DFT results

- orthorhombic (Pca2_1) Hf0.5Zr0.5O2(111) ferroelectric capacitor with Ru(0001) electrodes at zero bias, 6 cation planes thick, ordered alloy, hcp Ru strained to fit the film, abrupt single-domain model, polarization counted from cubic fluorite, with Mo in place of all the outermost cations and 1 O added for each outermost cation at its top interface: PBEsol with a finer k-mesh on r²SCAN+rVV10 geometries (remark: not checked against measurements) energy difference between the polarities (polarized up minus down) -0.63 J/m²
- shorted capacitor of wurtzite Al0.67Sc0.33N (0001) on Pt(111) and under Zr-ended ZrN(111), 8 cation planes thick, ordered alloy with zigzag chains of the rarer cation, fcc Pt and rock-salt ZrN strained to fit the film, abrupt single-domain model: spin-polarized r²SCAN+rVV10 on geometries relaxed without spin (remark: not checked against measurements) energy difference between the polarities (polarized up minus down) 2.12 J/m²
- ferroelectric o-phase (Pca21) Hf0.5Zr0.5O2 (001) layer between two grounded O-terminated RuO2 (100) contacts, 8 cation planes thick, ordered alloy, rutile RuO2 strained to fit the film, abrupt single-domain model, polarization counted from cubic fluorite, with 1/2 N added for each outermost cation at its top interface: PBEsol on r²SCAN+rVV10 geometries (remark: not checked against measurements; an energy is sensitive to spin) energy difference between the polarities (polarized up minus down) -0.55 J/m²
- shorted Hf0.5Zr0.5O2-based FeCAP (Pca21 phase, (111) orientation) with Pt(111) electrodes, 6 cation planes thick, ordered alloy, fcc Pt strained to fit the film, abrupt single-domain model, polarization counted from cubic fluorite, with 1/2 N added for each outermost cation at its top interface: PBEsol with a finer k-mesh on r²SCAN+rVV10 geometries (remark: not checked against measurements; an electrode reconstructed) energy difference between the polarities (polarized up minus down) 0.02 J/m²
- ferroelectric o-phase (Pca21) Hf0.5Zr0.5O2 (001) layer between two grounded N-terminated TiN (111) contacts, 8 cation planes thick, ordered alloy, rock-salt TiN strained to fit the film, abrupt single-domain model, polarization counted from cubic fluorite, with 1/2 O added for each outermost cation at its top interface: PBEsol with a finer k-mesh on r²SCAN+rVV10 geometries (remark: not checked against measurements; an electrode reconstructed) energy difference between the polarities (polarized up minus down) 0.94 J/m²
- ferroelectric t-PbTiO3(001) (P4mm) between (001)-oriented platinum plates with no voltage across them, 17 cation planes, PbO-terminated, fcc Pt strained to the film, abrupt single-domain model, with Ba in place of all the outermost cations at the top interface: RPBE on r²SCAN+rVV10 geometries (remark: not checked against measurements) energy difference between the polarities (polarized up minus down) 0.73 J/m²
- shorted Hf0.5Zr0.5O2-based FeCAP (Pca21 phase, (111) orientation) with Rh(111) electrodes, 6 cation planes thick, ordered alloy, fcc Rh strained to fit the film, abrupt single-domain model, polarization counted from cubic fluorite, with 1/2 O removed and 1/2 F added for each outermost cation at its top interface: PBEsol with a finer k-mesh on r²SCAN+rVV10 geometries (remark: not checked against measurements) energy difference between the polarities (polarized up minus down) 0.01 J/m²
- ferroelectric t-PbZr0.5Ti0.5O3(001) (P4mm) between (001)-oriented nickel plates with no voltage across them, 16 cation planes thick, ending in (Zr,Ti)O2 below and PbO above, ordered alloy, fcc Ni strained to fit the film, single domain: PBEsol with a finer k-mesh on r²SCAN+rVV10 geometries (remark: not checked against measurements; an interface reacted) energy difference between the polarities (polarized up minus down) -0.41 J/m²
- ferroelectric o-phase (Pca21) HfO2 (001) layer between two grounded Ti-terminated TiN (111) contacts, 8 cation planes thick, rock-salt TiN strained to fit the film, abrupt single-domain model, polarization counted from cubic fluorite, with 1/2 O removed for each outermost cation at its top interface: PBEsol with a finer k-mesh on r²SCAN+rVV10 geometries (remark: not checked against measurements) energy difference between the polarities (polarized up minus down) -0.12 J/m²
- a shorted capacitor of wurtzite Al0.67Sc0.33N (0001) between Pt(111) electrodes, 8 cation planes thick, ordered alloy with zigzag chains of the rarer cation, fcc Pt strained to fit the film, abrupt single-domain model, with Ru in place of the metal of the electrode's first plane at its top interface: PBEsol with a finer k-mesh on r²SCAN+rVV10 geometries (remark: not checked against measurements; an electrode reconstructed) energy difference between the polarities (polarized up minus down) 1.36 J/m²